| compound | symmetry | theory | net spin moment [μB/atom] |
|---|---|---|---|
| C1 Nb2 S2 | P-3m1 | DFT-PBE | 0.00 |
| Be4 Mn1 Ni3 | I4/mmm | DFT-PBEsol | 0.25 |
| Al5 Co2 Y1 | Immm | DFT-r2SCAN | 0.00 |
| As1 Hg1 Ta2 | P4/nmm | r2SCAN+rVV10 | 0.00 |
| Cl2 O2 Se1 | P2_1/c | r2SCAN+D4 | 0.00 |
| Ba1 Sn1 Zn1 | P-6m2 | DFT-r2SCAN | 0.00 |
| Mn2TiO6 | C2/m | r2SCAN+U | 0.00 |
| Ba2LaBiO6 | Fm-3m | DFT-r2SCAN | 0.00 |